Calculated properties

## NO adsorbed on Ru(10-15)
rev-vdW-DF2 results
closest N(ads)–Ru(surf) contact: 1.99 Å
closest O(ads)–Ru(surf) contact: 2.19 Å
N-O bond length of the adsorbed species: 1.41 Å